* Ru(acac)3 adsorbed on Ru(10-15) precovered with 5.9 NH per nm², 1.69 nm² cell, acac: acetylacetonate: rev-vdW-DF2 (remark: the layer rearranges into a higher form than its reference, and a lower one may exist; the search may have missed a lower arrangement of the layer) shortest bond from adsorbate Ru to surface Ru 2.57 Å, shortest bond from adsorbate O to surface Ru 2.08 Å, shortest bond from adsorbate C to surface Ru 2.11 Å, longest C-C bond length within the adsorbate 1.51 Å, longest Ru-O bond length within the adsorbate 2.11 Å, longest C-O bond length within the adsorbate 1.37 Å